DFT results

At the PBEsol level, the Pd5Ag (0 1 0) surface [Cmmm, No. 65] (17.6 Å film) shows a work function of 5.3 eV.

According to HSE12s, the Au6Ag5Cu (0 0 1) surface [Immm, No. 71] (18.2 Å film) has a work function of 4.5 eV.

At the MVS level, the Sc5CN4 (1 1 0) surface [I4/m, No. 87] (10.1 Å film) shows a work function of 3.7 eV.

According to HSE06, the ScHf2Zr3N6 (0 1 0) surface [C2/m, No. 12] (14.4 Å film) has a work function of 2.7 eV.

According to PBEsol, the Pd2Si (1 1 0) surface [Fm-3m, No. 225] (12.0 Å film) has a work function of 4.9 eV. Experimentally, Pd2Si (P-62m) has a work function of 5.1 eV.

According to LDA, the MgScAu2 (1 1 0) surface [Fm-3m, No. 225] (14.0 Å film) has a work function of 4.1 eV.

At the HSE06 level, the IrAu8 (1 1 0) surface [I4/mmm, No. 139] (12.2 Å film) shows a work function of 5.1 eV.

At the vdW-DF-cx level, the (11-20) surface of ZrTi2VN4 [R-3m] (7.5 Å film) shows a work function of 2.8 eV.